DFT results

Calculations on Ta3Fe5B2 in P4/mbm with r2SCAN yield a mean Bader atomic volume of tantalum of 13.1 Å³, a mean Bader atomic volume of iron of 11.5 Å³ and a mean Bader atomic volume of boron of 8.3 Å³.
With r2SCAN+rVV10, we obtain for BaAuAs in P6_3/mmc a 5p orbital population per Ba atom (occupied states) of 6.0, an occupied Ba 5p band centre relative to E_F of -13.96 eV, a 5d orbital population per Au atom (occupied states) of 9.7, an occupied Au 5d band centre relative to E_F of -5.06 eV, a 4s orbital population per As atom (occupied states) of 1.8 and an occupied As 4s band centre relative to E_F of -11.11 eV.